First-principles data

| compound | case | theory | remark | result |
|---|---|---|---|---|
| gas-phase reaction TiCl3(hfac) → TiCl3 + hfac | hfac: hexafluoroacetylacetonato | ωB97M(2)//PBE0-D3(BJ) | not checked against measurements | bond dissociation enthalpy at 298 K 371.3 kJ/mol |
| tetragonal (P42/nmc) ZrO2 with Ti on 18.8% of the cation sites | stress-free, one quasi-random Zr26Ti6O64 cell | PBEsol | not checked against measurements; the tetragonal cell is distorted, and is tetragonal only on average | mean optical permittivity 5.79 |
| bare W(110) surface | reaction [C2H3O2]* + AlMe3 → Me* + [C2H3O2]AlMe2* (AlMe3 = trimethylaluminium) at a full inhibitor layer of acetic acid (bound by AcOH → C2H3O2* + ½ H2; 7.4 per nm²), 1.48 nm² cell | rev-vdW-DF2//r2SCAN+rVV10 | not checked against measurements; the top may be a constrained point on the way into the layer | transition-state energy (relative to the separated reactants) 1.62 eV |
| boron at a Σ5 coincidence-site-lattice symmetric tilt boundary in fcc Cu, (310) plane and [001] tilt axis | interstitial, 2.47 solute atoms per nm² | LAK + Landauer transport | the same calculation in r2SCAN missed its lab check on pure metals' clean boundaries; may not be converged | specific resistance added to the clean boundary's 0.082 fΩ m²; specific resistance 0.239 fΩ m²; mean electron reflection probability 21.4 %; Landauer conductance per area 0.8967 ×10¹⁵ S/m² |